r2SCAN+rVV10 gives a polar Pca2_1 Hf0.5Zr0.5O2(001) slab between two RuAl(110) electrodes held at the same potential (8 cation planes thick, ordered alloy, CsCl-type RuAl strained to fit the film, abrupt single-domain model, polarization counted from cubic fluorite, with 1/2 O added and 1/2 H added for each outermost cation at its top interface, polarized away from the top interface, at the interface that the polarization points away from) (remark: not checked against measurements) an areal density of contacts from the film's H to the electrode's Ru of 5.0 per nm², a shortest length of contacts from the film's H to the electrode's Ru of 1.66 Å, a mean length of contacts from the film's H to the electrode's Ru of 1.73 Å, an areal density of contacts from the film's O to the electrode's Al of 12.6 per nm², a shortest length of contacts from the film's O to the electrode's Al of 1.83 Å and a mean length of contacts from the film's O to the electrode's Al of 1.88 Å.